HSE run on iron monoboride [Cmcm, orthorhombic], +1.2% biaxial strain in the (001) plane (remark: doubtful: the cells may be in different spin or electronic states, so their differences needn't come from the stated change; without LO-TO splitting) finished: highest zone-center phonon frequency = 895 cm⁻¹
r2SCAN+D3(BJ) run on Li2LaYSe4 [P2/m, monoclinic] (remark: doubtful: it includes the strain energy of another functional's geometry) finished: formation energy = -2.0 eV per atom
GGA-PBEsol run on ScAuZn2 [Fm-3m, cubic] finished: density of states within about 0.2 eV of the Fermi level = 0.295 states/eV per atom, mean Fermi velocity = 6.573 10⁵ m/s, Drude plasma energy (mean over directions) = 4.685 eV, resistivity times mean free path, ρλ (mean over directions) = 15.28 10⁻¹⁶ Ω m²
PET-MAD-S 1.6 (machine-learned potential) run on ScZn2Ge [P4/mmm] (remark: without LO-TO splitting) finished: highest zone-center phonon frequency = 276 cm⁻¹
HSE06+D3(BJ) run on tantalum disulfide [R-3m, rhombohedral], -1.6% uniaxial strain along [1-100] finished: density of states within about 0.2 eV of the Fermi level = 0.375 states/eV per atom, mean Fermi velocity = 6.864 10⁵ m/s, energy relative to the unstrained cell = 3.031 meV/atom, uniaxial stress, positive in tension = -3.278 GPa
r²SCAN run on Mg2ZnCdS4 [I-4, tetragonal] finished: calculated band gap = 3.0 eV
r²SCAN run on CaPdSn [P4/nmm] (remark: without LO-TO splitting) finished: highest zone-center phonon frequency = 187 cm⁻¹
vdW-DF-cx run on Ru6Zn2SiGe3 [I4mm, tetragonal] finished: density of states within about 0.4 eV of the Fermi level = 0.644 states/eV per atom